First-principles data

Zr2TiSnO8 in #3 by r2SCAN → electron occupation of the 4d subshell per zirconium atom 1.7, mean energy of the filled zirconium 4d states measured from the valence band edge -3.00 eV, electron occupation of the 3d subshell per titanium atom 1.9, mean energy of the filled titanium 3d states measured from the valence band edge -2.81 eV, electron occupation of the 5s subshell per tin atom 0.6, mean energy of the filled tin 5s states measured from the valence band edge -6.19 eV
KTlWS4 in #11 by r2SCAN+rVV10 → electron occupation of the 3p subshell per sulfur atom 4.5, mean energy of the filled sulfur 3p states measured from the valence band edge -1.86 eV
TlV5Se8 in Cm by r2SCAN → electron occupation of the 6s subshell per thallium atom 1.9, mean energy of the filled thallium 6s states measured from the valence band edge -5.39 eV, electron occupation of the 6p subshell per thallium atom 0.9, electron occupation of the 3d subshell per vanadium atom 3.7, mean energy of the filled vanadium 3d states measured from the valence band edge -1.94 eV, electron occupation of the 4p subshell per selenium atom 4.6
Ag3Ni2RhO6 in C2/m by r2SCAN+U → electron occupation of the 4d subshell per silver atom 9.7, mean energy of the filled silver 4d states measured from the Fermi level -3.75 eV, electron occupation of the 3d subshell per nickel atom 8.2, mean energy of the filled nickel 3d states measured from the Fermi level -3.18 eV, electron occupation of the 4d subshell per rhodium atom 6.9, mean energy of the filled rhodium 4d states measured from the Fermi level -3.25 eV
TbPdGa2 in #63 by r2SCAN → electron occupation of the 5d subshell per terbium atom 2.1, mean energy of the filled terbium 5d states measured from the Fermi level -2.53 eV, electron occupation of the 4d subshell per palladium atom 9.2, mean energy of the filled palladium 4d states measured from the Fermi level -3.49 eV, electron occupation of the 4s subshell per gallium atom 1.1, mean energy of the filled gallium 4s states measured from the Fermi level -6.65 eV
C22H12F8N6NiO2 in P-1 by r2SCAN+rVV10 → electron occupation of the 2p subshell per nitrogen atom 3.8, mean energy of the filled nitrogen 2p states measured from the valence band edge -4.73 eV, electron occupation of the 1s subshell per hydrogen atom 0.7, mean energy of the filled hydrogen 1s states measured from the valence band edge -5.55 eV, electron occupation of the 2p subshell per fluorine atom 5.1, mean energy of the filled fluorine 2p states measured from the valence band edge -7.04 eV
Rb3HCl2 in #164 by r2SCAN+rVV10 → electron occupation of the 4p subshell per rubidium atom 6.0, mean energy of the filled rubidium 4p states measured from the valence band edge -10.19 eV, electron occupation of the 1s subshell per hydrogen atom 1.6, mean energy of the filled hydrogen 1s states measured from the valence band edge -0.14 eV, electron occupation of the 3p subshell per chlorine atom 5.8, mean energy of the filled chlorine 3p states measured from the valence band edge -2.36 eV
Li2PuTiF8 in #82 by r2SCAN+U → electron occupation of the 2p subshell per fluorine atom 5.6, mean energy of the filled fluorine 2p states measured from the valence band edge -5.77 eV
TiPdIn in #63 by r2SCAN → electron occupation of the 5p subshell per indium atom 2.5, mean energy of the filled indium 5p states measured from the Fermi level -3.22 eV
Sc2Cu2Ge3 in Cmcm by r2SCAN → electron occupation of the 3d subshell per scandium atom 2.0, mean energy of the filled scandium 3d states measured from the Fermi level -2.40 eV, electron occupation of the 3d subshell per copper atom 9.7, mean energy of the filled copper 3d states measured from the Fermi level -3.97 eV, electron occupation of the 4s subshell per germanium atom 1.4, mean energy of the filled germanium 4s states measured from the Fermi level -9.64 eV
Na3BiV2O8 in #14 by r2SCAN → electron occupation of the 2p subshell per oxygen atom 4.9, mean energy of the filled oxygen 2p states measured from the valence band edge -2.47 eV
Ag4CuSe4 in #1 by r2SCAN+rVV10 → electron occupation of the 4d subshell per silver atom 9.7, mean energy of the filled silver 4d states measured from the Fermi level -4.22 eV, electron occupation of the 3d subshell per copper atom 9.6, mean energy of the filled copper 3d states measured from the Fermi level -3.14 eV, electron occupation of the 4p subshell per selenium atom 4.7, mean energy of the filled selenium 4p states measured from the Fermi level -3.22 eV
Tb(HSeO3)(SeO3)·2H2O in #19 by r2SCAN+rVV10 → electron occupation of the 5d subshell per terbium atom 1.2, mean energy of the filled terbium 5d states measured from the valence band edge -3.14 eV, electron occupation of the 1s subshell per hydrogen atom 0.4, mean energy of the filled hydrogen 1s states measured from the valence band edge -6.31 eV, electron occupation of the 4p subshell per selenium atom 2.1, mean energy of the filled selenium 4p states measured from the valence band edge -4.49 eV
Ti2NbP in #63 by r2SCAN → electron occupation of the 3d subshell per titanium atom 3.0, mean energy of the filled titanium 3d states measured from the Fermi level -1.75 eV, electron occupation of the 4d subshell per niobium atom 4.4, mean energy of the filled niobium 4d states measured from the Fermi level -2.05 eV, electron occupation of the 3p subshell per phosphorus atom 3.8, mean energy of the filled phosphorus 3p states measured from the Fermi level -4.65 eV
CaPb2US6 in #14 by r2SCAN+rVV10 → electron occupation of the 3p subshell per sulfur atom 4.6, mean energy of the filled sulfur 3p states measured from the valence band edge -1.79 eV
YScCr2O6 in #146 by r2SCAN+U → electron occupation of the 4d subshell per yttrium atom 1.2, mean energy of the filled yttrium 4d states measured from the valence band edge -3.73 eV, electron occupation of the 3d subshell per scandium atom 1.2, mean energy of the filled scandium 3d states measured from the valence band edge -3.57 eV, electron occupation of the 3d subshell per chromium atom 4.1, mean energy of the filled chromium 3d states measured from the valence band edge -2.22 eV
CsPTeSe3 in #12 by r2SCAN+rVV10 → electron occupation of the 5p subshell per cesium atom 6.0, mean energy of the filled cesium 5p states measured from the valence band edge -8.09 eV, electron occupation of the 3p subshell per phosphorus atom 3.0, electron occupation of the 5s subshell per tellurium atom 1.9, mean energy of the filled tellurium 5s states measured from the valence band edge -11.06 eV, electron occupation of the 5p subshell per tellurium atom 4.0
La2RhIrGa in #129 by r2SCAN → electron occupation of the 5d subshell per iridium atom 8.1, mean energy of the filled iridium 5d states measured from the Fermi level -2.25 eV, electron occupation of the 4s subshell per gallium atom 1.2, mean energy of the filled gallium 4s states measured from the Fermi level -6.61 eV, electron occupation of the 4p subshell per gallium atom 2.1, mean energy of the filled gallium 4p states measured from the Fermi level -2.36 eV
C6H2N3Cl3 in #4 by r2SCAN+rVV10 → electron occupation of the 2p subshell per carbon atom 2.6, mean energy of the filled carbon 2p states measured from the valence band edge -5.46 eV, electron occupation of the 1s subshell per hydrogen atom 0.7, mean energy of the filled hydrogen 1s states measured from the valence band edge -6.14 eV, electron occupation of the 2p subshell per nitrogen atom 3.0, mean energy of the filled nitrogen 2p states measured from the valence band edge -5.67 eV
Mg2Co2Ga in #127 by r2SCAN → electron occupation of the 3d subshell per cobalt atom 8.0, mean energy of the filled cobalt 3d states measured from the Fermi level -1.83 eV, electron occupation of the 4s subshell per gallium atom 1.5, mean energy of the filled gallium 4s states measured from the Fermi level -6.67 eV, electron occupation of the 4p subshell per gallium atom 3.0, mean energy of the filled gallium 4p states measured from the Fermi level -2.95 eV
ScTaPt2Sn2 in #31 by r2SCAN → electron occupation of the 3d subshell per scandium atom 1.8, mean energy of the filled scandium 3d states measured from the valence band edge -2.14 eV, electron occupation of the 5d subshell per tantalum atom 3.8, mean energy of the filled tantalum 5d states measured from the valence band edge -2.78 eV, electron occupation of the 5d subshell per platinum atom 8.9, mean energy of the filled platinum 5d states measured from the valence band edge -4.31 eV
Rb4CoBr6 in #9 by r2SCAN+U+rVV10 → electron occupation of the 4p subshell per rubidium atom 6.0, mean energy of the filled rubidium 4p states measured from the valence band edge -9.30 eV, electron occupation of the 3d subshell per cobalt atom 7.3, mean energy of the filled cobalt 3d states measured from the valence band edge -3.34 eV, electron occupation of the 4p subshell per bromine atom 5.7, mean energy of the filled bromine 4p states measured from the valence band edge -1.13 eV
LaNiCu2 in #2 by r2SCAN → electron occupation of the 5d subshell per lanthanum atom 2.6, mean energy of the filled lanthanum 5d states measured from the Fermi level -2.62 eV, electron occupation of the 4f subshell per lanthanum atom 0.2, mean energy of the filled lanthanum 4f states measured from the Fermi level -2.00 eV, electron occupation of the 3d subshell per nickel atom 8.9, mean energy of the filled nickel 3d states measured from the Fermi level -1.79 eV
Ba3Al10GeO20 in #12 by r2SCAN → electron occupation of the 5p subshell per barium atom 5.9, mean energy of the filled barium 5p states measured from the valence band edge -10.03 eV, electron occupation of the 3p subshell per aluminum atom 0.7, mean energy of the filled aluminum 3p states measured from the valence band edge -3.25 eV, electron occupation of the 4s subshell per germanium atom 0.6, mean energy of the filled germanium 4s states measured from the valence band edge -7.16 eV